Simulation summary

[revM06] Mg2BaSb2 (space group P-3m1, #164): calculated band gap = 2.60 eV